First-principles data

monoclinic Mo1 S5 Se1 Te2 W3 [Pm, no. 6]
functional: PW91
remark: doubtful: it includes the strain energy of another functional's geometry
energy of formation: -0.62 eV/atom

monoclinic Al4 Ti1 [C2/m, no. 12]
functional: PBE
lattice constant a: 5.082 Å
lattice constant b: 2.939 Å
lattice constant c: 11.33 Å
density: 3.093 g/cm³
mean distance to the nearest neighbour: 2.794 Å
mean distance from Ti to its 12 nearest neighbours: 2.869 Å

KSbO3 [R-3], Mo substituting for Sb, 1 in 8
functional: PBE
remark: doubtful
largest spin moment on one atom: 0.423 μB

rhombohedral Bi2 Se2 Sn1 Te2 [R3m, no. 160]
functional: rev-vdW-DF2
lattice constant a: 4.311 Å
lattice constant c: 40.63 Å
density: 7.234 g/cm³
mean distance to the nearest neighbour: 2.983 Å
mean spacing of the layers: 13.54 Å

(100)-oriented tetragonal Al1 As3 In2 surface [I4̄m2, no. 119], slab thickness = 8.5 Å
functional: LDA
calculated smallest direct gap: 0.893 eV

monoclinic Al3 As6 Ga2 In1 [Pm, no. 6]
functional: RPBE+D3
calculated widest gap near the Fermi level: 0.881 eV
calculated gap between filled and empty levels: 0.881 eV

(010)-oriented orthorhombic Ge1 Si5 surface [Imm2, no. 44], H-passivated thin film, t = 11.6 Å
functional: HSE06@PBE
ionization energy: 4.92 eV

trigonal Ga3 N4 Y1 [P3m1, no. 156], germanium dopant on a nitrogen site (Ge(N)) (site 1 of 4), 25% Ge doping
functional: PBEsol
lattice constant a: 3.204 Å
lattice constant c: 12.93 Å
mean distance from the doped site to its 4 nearest neighbours: 2.896 Å
change in volume per atom: 11.80 %